Rb2Ca(TeO3)2 (R-3m) by DFT-r2SCAN -> formation energy -1.84 eV/atom
Li2AgB2 (R-3m) by linear response in PBEsol -> electron-phonon coupling λ 0.42
dirubidium carbonate (P21/c) by r2SCAN+rVV10 -> formation energy -1.93 eV/atom; vs observed: formation enthalpy -1136 kJ/mol, or -1.9623 eV/atom (298 K)
Zr3Nb2NiBi3 (P63/mcm) by DFT-r2SCAN -> formation energy -0.29 eV/atom